DFT results

r²SCAN with semicore states predicts that a Ga atom (bonded to 5 O at 1.88 to 2.02 Å) in amorphous 2:1:2 indium-gallium-zinc oxide (defect-free, quenched sample 6) (remark: such values missed their lab check; a learned potential made the glass) has a quadrupole coupling C_Q of ⁷¹Ga of 30.4 MHz.
HSE06 on r²SCAN geometries predicts that a Ga atom (bonded to 4 O; 2.90 Å from the defect) at an O vacancy (charge +2; the missing O was bonded to 2 In and 1 Zn; nearest metals In at 2.3 Å, In at 2.5 Å, Zn at 2.8 Å, Ga at 2.9 Å and Ga at 3.0 Å) in amorphous 2:1:3 indium-gallium-zinc oxide (remark: such values missed their lab check; a learned potential made the glass) has a quadrupole coupling C_Q of ⁷¹Ga of 13.0 MHz.
LAK on r²SCAN geometries gives a Ga atom (bonded to 4 O and 1 H; to 4 O without the defect; 1.89 Å from the defect) at interstitial H (charge -1; as H on metal; nearest metals In at 1.8 Å, Ga at 1.9 Å, Ga at 2.6 Å, In at 2.7 Å and Ga at 3.2 Å) in indium gallium oxide (amorphous, 1 In per 2 Ga) (remark: such values missed their lab check; a learned potential made the glass; usually not the lowest form at this charge) a quadrupole coupling C_Q of ⁷¹Ga of 20.7 MHz.
LAK on r²SCAN geometries predicts that a Ga atom (bonded to 4 O at 1.83 to 1.87 Å) in gallium zinc oxide (amorphous, 1 Ga per 2 Zn) (defect-free, quenched sample 6) (remark: such values missed their lab check; a learned potential made the glass) has a quadrupole coupling C_Q of ⁷¹Ga of 14.8 MHz.
r²SCAN with semicore states predicts that a Ga atom (bonded to 6 O at 1.95 to 2.07 Å) in amorphous Ga2O3 (defect-free, quenched sample 7) (remark: such values missed their lab check; a learned potential made the glass) has a quadrupole coupling C_Q of ⁷¹Ga of -7.2 MHz.
HSE06 on r²SCAN geometries gives a Ga atom (bonded to 4 O; 2.56 Å from the defect) at an O vacancy holding two H (charge 0; as two H on metals; the missing O was bonded to 2 In and 2 Ga; nearest metals Ga at 2.2 Å, In at 2.3 Å, In at 2.4 Å, Ga at 2.5 Å and In at 3.4 Å) in amorphous In-Ga-Zn oxide (In:Ga:Zn = 2:3:1) (remark: such values missed their lab check; a learned potential made the glass) a quadrupole coupling C_Q of ⁷¹Ga of -36.1 MHz.
r²SCAN gives a Ga atom (bonded to 4 O; 2.09 Å from the defect) at an O vacancy with one H 4.0 Å away (charge +1; as H on metal; the missing O was bonded to 3 Ga; the metals nearest to the vacant site are Ga at 1.7 Å, Ga at 2.1 Å, Ga at 2.4 Å, Ga at 3.0 Å and Ga at 3.4 Å) in gallium zinc oxide (amorphous, 5 Ga per 1 Zn) (remark: such values missed their lab check; a learned potential made the glass; includes a lasting rearrangement of the glass) a quadrupole coupling C_Q of ⁷¹Ga of 17.0 MHz and a field-gradient asymmetry η of 0.33.
HSE06 on r²SCAN geometries gives a Ga atom (bonded to 5 O; to 4 O without the defect; 2.42 Å from the defect) at interstitial H (charge -1; as a hydroxyl; nearest metals In at 2.4 Å, Ga at 2.4 Å, In at 2.6 Å, In at 2.6 Å and In at 3.1 Å) in amorphous In-Ga oxide (In:Ga = 2:1) (remark: such values missed their lab check; a learned potential made the glass; metals trap two of the electrons, and in HSE06 such forms are almost never as stable as charge +1; includes a lasting rearrangement of the glass) a quadrupole coupling C_Q of ⁷¹Ga of 18.9 MHz.
LAK on r²SCAN geometries predicts that a Ga atom (bonded to 4 O; 3.99 Å from the defect) at interstitial H (charge -1; as a hydroxyl; nearest metals Zn at 2.3 Å, Ga at 2.4 Å, Ga at 2.5 Å, Zn at 2.6 Å and Ga at 3.3 Å) in amorphous Ga-Zn oxide (Ga:Zn = 2:1) (remark: such values missed their lab check; a learned potential made the glass; it may ionize in a larger cell; metals trap two of the electrons) has a quadrupole coupling C_Q of ⁷¹Ga of -11.0 MHz.
LAK on r²SCAN geometries gives a Ga atom (bonded to 4 O at 1.80 to 1.91 Å) in amorphous In-Ga-Zn oxide (In:Ga:Zn = 3:2:1) (defect-free, quenched sample 8) (remark: such values missed their lab check; a learned potential made the glass) a quadrupole coupling C_Q of ⁷¹Ga of 20.8 MHz.
HSE06 on r²SCAN geometries gives a Ga atom (bonded to 4 O; 3.89 Å from the defect) at an O vacancy (charge +2; the missing O was bonded to 4 In; nearest metals In at 2.1 Å, In at 2.4 Å, In at 2.4 Å, In at 2.7 Å and In at 3.6 Å) in amorphous In-Ga-Zn oxide (In:Ga:Zn = 10:1:1) (remark: such values missed their lab check; a learned potential made the glass) a quadrupole coupling C_Q of ⁷¹Ga of -16.1 MHz.
r²SCAN with semicore states predicts that a Ga atom (bonded to 4 O at 1.81 to 1.90 Å) (the highest in coupling of 3 such) in amorphous Ga-Zn oxide (Ga:Zn = 1:1) (defect-free, quenched sample 3) (remark: such values missed their lab check; a learned potential made the glass) has a quadrupole coupling C_Q of ⁷¹Ga of 25.3 MHz.
r²SCAN gives a Ga atom (bonded to 4 O; 3.74 Å from the defect) at an O vacancy holding one H (charge -1; as H on metal; the missing O was bonded to 3 Ga and 1 Zn; nearest metals Ga at 1.5 Å, Ga at 1.8 Å, Zn at 2.2 Å, Ga at 2.4 Å and Zn at 3.4 Å) in amorphous 1:4:1 indium-gallium-zinc oxide (remark: such values missed their lab check; a learned potential made the glass; it may ionize in a larger cell; metals trap two of the electrons, and in HSE06 such forms are almost never as stable as charge +1) a quadrupole coupling C_Q of ⁷¹Ga of -13.0 MHz and a field-gradient asymmetry η of 0.40.
LAK on r²SCAN geometries predicts that a Ga atom (bonded to 4 O; 3.15 Å from the defect) at an O vacancy holding one H (charge +1; as H on metal; the missing O was bonded to 4 Ga; nearest metals Ga at 1.9 Å, Ga at 2.1 Å, Ga at 2.5 Å, Ga at 2.7 Å and Ga at 3.0 Å) in indium gallium oxide (amorphous, 1 In per 5 Ga) (remark: such values missed their lab check; a learned potential made the glass; the structure isn't a minimum in HSE06; includes a lasting rearrangement of the glass) has a quadrupole coupling C_Q of ⁷¹Ga of -20.7 MHz.
HSE06 on r²SCAN geometries gives a Ga atom (bonded to 4 O; 3.87 Å from the defect) at interstitial H (charge -1; as H on metal; nearest metals Zn at 1.6 Å, Zn at 1.8 Å, Zn at 3.0 Å, Zn at 3.6 Å and Ga at 3.7 Å) in amorphous 3:1:2 indium-gallium-zinc oxide (remark: such values missed their lab check; a learned potential made the glass; usually not the lowest form at this charge; includes a lasting rearrangement of the glass) a quadrupole coupling C_Q of ⁷¹Ga of 19.8 MHz.
LAK on r²SCAN geometries gives a Ga atom (bonded to 5 O; 3.99 Å from the defect) at interstitial H (charge +1; as a hydroxyl; nearest metals In at 2.4 Å, Zn at 2.5 Å, Zn at 2.6 Å, In at 2.6 Å and In at 2.6 Å) in amorphous 3:1:1 indium-gallium-zinc oxide (remark: such values missed their lab check; a learned potential made the glass) a quadrupole coupling C_Q of ⁷¹Ga of 10.3 MHz.